Calculated properties

Within r²SCAN+U, trigonal NaNiRhCl6 (space group P-31c, No. 163) is found to have a magnetization M of 0.22 Bohr magnetons per atom.
Within DFT-r2SCAN, La3TiN4 (space group Pmn21) is found to have a magnetization M of 0.10 Bohr magnetons per atom.
orthorhombic Ti4VIr5 (space group Pmmm, No. 47) was studied in DFT-r2SCAN, where its magnetization M equals 0.04 Bohr magnetons per atom.
Within r²SCAN+rVV10, monoclinic Cs2CePa2Se6 (space group C2/m, No. 12) is found to have a magnetization M of 0.36 Bohr magnetons per atom.